Simulation summary

InRb₂CsBrCl₃ [Pm, no. 6] by r2SCAN (remark: doubtful: the cell and its end members may not have kept one structure) => energy of mixing ΔE_mix (reference states: CsRb₂InBr₄ and CsRb₂InCl₄, both in space group P2/m) 4.813 meV per atom